According to HSE, Cu₃GeO₄ (I4̄2m) (remark: doubtful: it includes the strain energy of another functional's geometry) has a formation energy of -0.9 eV/atom.

At the SCAN+rVV10 level, Ag₂Sn₃Pb (Pn3̄m) (remark: doubtful: it includes the strain energy of another functional's geometry) shows a formation energy of 0.1 eV/atom.